Calculated properties

* loss of one F atom from adsorbed Zn(C₂H₅)F to the Ru(0001) surface, leaving Zn(C₂H₅)* and F*: RPBE//rev-vdW-DF2 (remark: this method puts whole depositions too far uphill) ΔrE for separately adsorbed species -0.21 eV
* amorphous In-Ga-Zn oxide (In:Ga:Zn = 2:2:1), O atom (bonded to 2 Ga and 1 Zn at 1.81 to 1.93 Å), defect-free, quenched sample 1: r²SCAN with semicore states (remark: such values missed their lab check; a learned potential made the glass) ¹⁷O quadrupole coupling constant (C_Q) 5.77 MHz
* GaP [F-43m], Te on P's site at the antiphase boundary on (110), after sliding sideways from the ideal structure, charge +1: HSE06 on r²SCAN geometries (VASP) (remark: not checked against measurements; the reference site may not be converged) segregation energy at the site closest to the fault plane (negative = bound) 0.292 eV, minimum segregation energy among sites near the fault, negative if attractive -0.013 eV
* Si_Al at the Σ5 (310)[001] STGB of CsCl-type RuAl, solute coverage of one atom per 0.84 nm²: DFT-r2SCAN (remark: not checked against measurements) E_seg at the most stable segregation site, relative to a substitutional site in bulk RuAl (negative if bound) -0.28 eV
* clean Cu(111), reaction HfCp(NMe2)3 → C11H22HfN3* + H* (by C-H scission; HfCp(NMe2)3 = (cyclopentadienyl)tris(dimethylamido)hafnium) at a full inhibitor layer of pivalic acid (bound by tBuCOOH → C5H9O2* + ½ H2; 3.4 per nm²), less one molecule per cell,, 1.48 nm² supercell: rev-vdW-DF2//r²SCAN+rVV10 (remark: not checked against measurements; the inhibitors move aside, over an unknown barrier) reaction energy to the adsorbed products, relative to the separated reactants 0.01 eV
* one Pd atom on free-standing monolayer 1T-SnS2 with one S vacancy in the upper face, at the transition state for passing through: r²SCAN+rVV10 atom height above the monolayer mid-plane 0.44 Å, Bader effective charge of Pd, positive for electron loss -0.28 e, m_Hirshfeld(Pd) 0.00 μB, net spin magnetization 0 μB, nearest-neighbour Pd–Sn distance 2.49 Å, nearest-neighbour Pd–S distance 2.61 Å
* oxygen vacancy with incorporated hydrogen near the interface of amorphous SiO₂ on amorphous InGaZnO₄, model 2, a-InGaZnO₄ side of interface 1, d = 1.2 Å: DFT-HSE06 (remark: one site in one model; the passivant doesn't stay bonded at the defect; the defect moves or rebonds away from this site; its depth differs with its charge) total spin magnetic moment (q = +3) 0.00 μB, shortest bond length of the H atom, to O, charge state +3 0.994 Å, intrinsic atomic orbital (IAO) partial charge of H in charge state +3 0.36 e
* reaction cyclo[CH2CH2CH2CHCHCH]* → chd* + H* on Si-terminated C49-TiSi2(021) (axes a < c < b), chd: 1,3-cyclohexadiene: r²SCAN+rVV10//rev-vdW-DF2 (remark: the same calculation in rev-vdW-DF2 missed its lab check; the surface itself rearranges) activation barrier relative to the adsorbed reactant 1.25 eV
* gaseous SnCl2(NMe2), name: dichloro(dimethylamido)tin: PBE0-D3(BJ)//ωB97X-D3(BJ) (remark: not checked against measurements) ionization energy without geometry relaxation 8.70 eV, IP_ad 8.02 eV, E(neutral) − E(anion) with both at the neutral equilibrium geometry 2.39 eV, EA_ad 2.97 eV, anion vertical detachment energy 3.55 eV
* [Cu(H₂O)₄]⁺(aq) + C₃H₂O₄²⁻(aq) ⇌ [Cu(C₃H₂O₄)(H₂O)₂]⁻(aq) + 2 H₂O, ligand, in any protonation state: malonate: PBE0-D3(BJ)/SMD//B3LYP-D4 with no outer waters (remark: the same calculation in ωB97M-V/SMD missed its lab check; the method's mean absolute error on like measurements is 8.8 log units) log10 of the association constant at 25 °C 7.7
* dissociation of adsorbed IrH into adsorbed Ir and H on Ir(111): RPBE//rev-vdW-DF2 activation barrier relative to the adsorbed reactant 0.46 eV
* gaseous SiH3N(C(CH3)(NCH(CH3)2))(CH(CH3)2), N₂ bath gas at 100 Pa, reactant at 10 Pa: unimolecular rate theory on CCSD(T)//PBE0-D3(BJ) (remark: the same calculation in ωB97M-V missed its lab check on main-group rates; faster routes may be missing) log10(k_max / s⁻¹) for total one-step unimolecular decomposition at 100 °C, with k_max an upper bound -18.3, log10(k_max / s⁻¹) for total one-step unimolecular decomposition at 200 °C, with k_max an upper bound -10.4, log10(k_max / s⁻¹) for total one-step unimolecular decomposition at 300 °C, with k_max an upper bound -5.3, log10(k_max / s⁻¹) for total one-step unimolecular decomposition at 400 °C, with k_max an upper bound -1.7, temperature where the upper bound to the summed rate of one-step unimolecular decomposition pathways equals 0.01 s⁻¹ 390 °C
* InGaZnO₄ with an amorphous structure, Ga atom (bonded to 4 O; to 5 O without the defect; 2.09 Å from the defect) at an O vacancy holding one H (charge +1; as H on metal; the missing O was bonded to 1 In, 1 Ga and 2 Zn; nearest metals Zn at 2.1 Å, Ga at 2.1 Å, In at 2.1 Å, Zn at 2.3 Å and Zn at 3.3 Å): DFT-r2SCAN (remark: not checked against measurements; a learned potential made the glass; without the cell's charged background, about 0.2 eV higher per unit of positive charge; with the core hole its sign may differ) Ga 1s binding energy shift without final-state effects, relative to the Ga average in the defect-free film 0.23 eV, initial-state ΔBE(Ga 1s) vs. the same atom without the defect 0.16 eV
* calcium-doped HfO₂ in the polar Pca2_1 phase, Ca on 3.12% of cation sites with compensating V_O on 1.56% of O sites, Hf₃₁CaO₆₃ SQS (one configuration), (001) film, in-plane strain 0% biaxial, single domain, long axis labelled 1, polarization axis labelled 3 with its sense taken from the fluorite parent: DFT (LDA) (remark: not checked against measurements) piezoelectric tensor element e33 -1.36 C/m2, piezoelectric tensor element e31 -1.05 C/m2, piezoelectric tensor element e32 -1.34 C/m2, piezoelectric tensor element e15 -0.13 C/m2, piezoelectric tensor element e24 0.66 C/m2
* wurtzite ZnO [P63mc], Sb on Zn's site: G₀W₀@r²SCAN + r²SCAN relaxation energies (remark: the host's gap may be too narrow; not converged with the cell's size; not checked against measurements) trap level Et − Ev (1+/2+) 1.64 eV
* gaseous HfCl3(NEt2)⁻, doublet, anion of: trichloro(diethylamido)hafnium: ωB97X-D3(BJ) maximum bond angle θ(Cl-Hf-N) 133 degrees